formula	symmetry	system	method	result
La₆CoSn₂	P6̄2m	+1.5% biaxial strain in the (0001) plane	r2SCAN+rVV10	cell volume per atom 30.7 Å³ per atom
SeO3	Cmcm	at 4 GPa	DD-PBE0	computed direct gap Eg,dir 5.460 eV